Calculated properties

Calculations on substitutional S on the Ir site at the 1/2⟨110⟩ edge dislocation in iridium (Fm-3m, no. 225) (Burgers vector 1/2⟨110⟩, line along ⟨112⟩, glide plane (111), one defect per 9.4 Å of line) with GGA-PBEsol (remark: the same calculation in r2SCAN missed its lab check in other metals) yield a defect–dislocation interaction energy, with attraction counted as positive of 2.98 eV.
With RPBE on PBEsol geometries, we obtain for P_Rh at the 60° 1/2⟨110⟩ dislocation in elemental rhodium (Fm-3m, no. 225) (Burgers vector 1/2⟨110⟩, line along ⟨110⟩, glide plane (111), one defect per 8.0 Å of line) (remark: the same calculation in r2SCAN missed its lab check in other metals) a defect–dislocation interaction energy, with attraction counted as positive of 0.91 eV.
Calculations on Cu_Ge at the 90° Shockley partial in germanium (Fd-3m, no. 227) (Burgers vector 1/6⟨112⟩, line along ⟨110⟩, glide plane (111), core structure: glide set, with the double-period reconstruction, one defect per 16.1 Å of line) with HSE06 on r2SCAN geometries (remark: the same calculation in r2SCAN missed its lab check in Si; an electronic state is unsure) yield a binding energy to the dislocation (positive = attractive) for a mid-gap Fermi level, charge state -1 at the core and -2 in the bulk of 1.24 eV and a dislocation binding energy of the defect with charge -1, positive if attractive of 1.27 eV.
Calculations on beryllium on the gallium sublattice at the Ga-core 30° Shockley partial dislocation in gallium monoarsenide (F-43m, no. 216) (Burgers vector 1/6⟨112⟩, line along ⟨110⟩, glide plane (111), core structure: glide set, with its core atoms paired along the line, one defect per 16.0 Å of line) with HSE06 on r2SCAN geometries (remark: the same calculation in r2SCAN missed its lab check in Si; includes the potential of a charged line, which depends on the cell) yield a binding energy to the dislocation (positive = attractive) at a Fermi level 0.42 eV above the VBM of 0.72 eV and a binding energy to the dislocation (positive = attractive) at a Fermi level 1.27 eV above the VBM of -0.10 eV.
Calculations on F interstitial at a threading edge dislocation in gallium mononitride (P6_3mc, no. 186) (Burgers vector 1/3⟨11-20⟩, line along [0001], glide plane (1-100), core structure: 5/7 ring, one defect per 10.4 Å of line) with HSE06 on r2SCAN geometries (remark: the same calculation in r2SCAN missed its lab check in Si) yield a binding energy to the dislocation (positive = attractive) at a Fermi level 1.6 eV above the VBM of 4.38 eV and a binding energy to the dislocation (positive = attractive) at a Fermi level 2.8 eV above the VBM of 3.15 eV.
Calculations on Rh_Si at the 30° Shockley partial in elemental silicon (Fd-3m, no. 227) (Burgers vector 1/6⟨112⟩, line along ⟨110⟩, glide plane (111), core structure: glide set, with its core atoms paired along the line, one defect per 15.4 Å of line) with HSE06 on r2SCAN geometries (remark: the same calculation in r2SCAN missed its lab check) yield a binding energy to the dislocation (positive = attractive) at a Fermi level 0.16 eV above the VBM of 0.22 eV and a binding energy to the dislocation (positive = attractive) at a Fermi level 1.11 eV above the VBM of 1.11 eV.
Calculations on P on Si's site at the C core of the basal 90° Shockley partial in SiC (P63mc) (4H polytype, Burgers vector 1/3⟨1-100⟩, line along ⟨11-20⟩, glide plane (0001), core structure: glide set, with the double-period reconstruction, one defect per 12.3 Å of line) with r²SCAN (remark: this method missed its lab check in Si) yield a dislocation binding energy of the defect with charge +1, positive if attractive of 0.34 eV.
Calculations on Sc_Ti at the prismatic ⟨a⟩ edge dislocation in titanium (P6_3/mmc, no. 194) (Burgers vector 1/3⟨11-20⟩, line along [0001], glide plane (1-100), one defect per 9.2 Å of line) with GGA-PBEsol (remark: the same calculation in r2SCAN missed its lab check in other metals) yield a defect–dislocation interaction energy, with attraction counted as positive of 0.35 eV.
Calculations on He on an interstitial site at the 90° (edge) 1/2⟨111⟩ dislocation in wolfram (Im-3m, no. 229) (Burgers vector 1/2⟨111⟩, line along ⟨112⟩, glide plane (110), one defect per 7.7 Å of line) with GGA-PBEsol (remark: the same calculation in r2SCAN missed its lab check) yield a defect–dislocation interaction energy, with attraction counted as positive of 3.02 eV.
Calculations on Zn on Mo's site at the 1/2⟨111⟩ edge dislocation in Mo (Im-3m) (Burgers vector 1/2⟨111⟩, line along ⟨112⟩, glide plane (110), one defect per 7.7 Å of line) with RPBE on PBEsol geometries (remark: the same calculation in r2SCAN missed its lab check in other metals) yield a defect–dislocation interaction energy, with attraction counted as positive of 0.70 eV.